Simulation summary

a-SiO2 with a Si-CH3 coverage of 4.1 nm⁻², reaction Hf(MeCp)2Me(OMe) → Hf(MeCp)2(OMe)* + Me* (opening one of the surface's Si-O bonds; Hf(MeCp)2Me(OMe) = methoxo(methyl)bis(methylcyclopentadienyl)hafnium), 1.45 nm² cell, gas at 10 Pa by transition-state theory on ωB97M-V//r2SCAN+rVV10 (remark: r2SCAN+rVV10 missed its lab check on sticking probabilities; a lower path may exist; may include the release of crowding strain; one patch of a glass that a learned potential made; the slab may have a lower form) -> log10 of the net rate per site in s⁻¹ at 150 °C, ignoring competing reactions -18.8, log10 of the net rate per site in s⁻¹ at 250 °C, ignoring competing reactions -16.0, log10 of the net rate per site in s⁻¹ at 350 °C, ignoring competing reactions -14.0, log10 of the net rate per site in s⁻¹ at 450 °C, ignoring competing reactions -12.6
amorphous Si3N4 with 4.3 NH2 and 4.3 NH per nm², reaction N-H* + Ru(acac)3 → N-Ru(acac)2* + Hacac (Ru(acac)3 = tris(acetylacetonato)ruthenium) at a full inhibitor layer of acetic acid (bound by AcOH + NH2* → C2H3O2* + NH3; 4.3 per nm²), 1.16 nm² cell, gas at 10 Pa by transition-state theory on r2SCAN+rVV10 (remark: not checked against measurements; crowded by its periodic images; from a constrained structure, not a true saddle; its edge-sharing tetrahedra may be unusually reactive; one patch of a glass that a learned potential made; the final products' energy is unknown; the slab has a lower form; with estimated vibrations) -> log10 of the net rate per site in s⁻¹ at 150 °C, ignoring competing reactions -38.4, log10 of the net rate per site in s⁻¹ at 250 °C, ignoring competing reactions -31.8, log10 of the net rate per site in s⁻¹ at 350 °C, ignoring competing reactions -27.3
bare W(110), reaction BuCN → C5H8N* + H* (by C-H scission; BuCN = pentanenitrile), 1.13 nm² cell, gas at 10 Pa by transition-state theory on rev-vdW-DF2//r2SCAN+rVV10 (remark: this method missed its lab check on sticking probabilities; assumes that the H is carried off) -> log10 of the net rate per site in s⁻¹ at 150 °C, ignoring competing reactions 4.3, log10 of the net rate per site in s⁻¹ at 250 °C, ignoring competing reactions 4.4, log10 of the net rate per site in s⁻¹ at 350 °C, ignoring competing reactions 4.4, log10 of the net rate per site in s⁻¹ at 450 °C, ignoring competing reactions 4.3
clean Ru(0001), reaction HfCp(NMe2)3 → C11H22HfN3* + H* (by C-H scission; HfCp(NMe2)3 = (cyclopentadienyl)tris(dimethylamido)hafnium) at a full inhibitor layer of butylphosphonic acid (bound by BuPO3H2 → PC4H10O3* + ½ H2; 5.7 per nm²), less one molecule per cell,, 1.57 nm² cell, gas at 10 Pa by transition-state theory on optB88-vdW//r2SCAN+rVV10 (remark: not checked against measurements; from a constrained structure, not a true saddle; the final products' energy is unknown; the reference layer relaxed to a lower form; with estimated vibrations) -> log10 of the net rate per site in s⁻¹ at 150 °C, ignoring competing reactions -59.2, log10 of the net rate per site in s⁻¹ at 250 °C, ignoring competing reactions -49.3, log10 of the net rate per site in s⁻¹ at 350 °C, ignoring competing reactions -42.4